Compound & System & Functional & Remark & C 1s BE shift from C bonded to 3 H and N in gas-phase Me2NH [eV] & Initial-state part of the C 1s shift (relative to C bonded to 3 H and N in gaseous HNMe2) [eV] & Final-state (screening) part of the C 1s shift (relative to C bonded to 3 H and N in gaseous HNMe2) [eV] \\
\hline
bare (001) surface of monoclinic HfO$_{2}$ & C atom (bonded to 3 H and N; one of 2 alike) of intact adsorbed HNMe2, at a coverage of 0.95/nm² & r2SCAN ΔSCF on r2SCAN+rVV10 geometries & not checked against measurements; the surface is metastable, as it has a lower form & 0.14 & 1.41 & -1.27 \\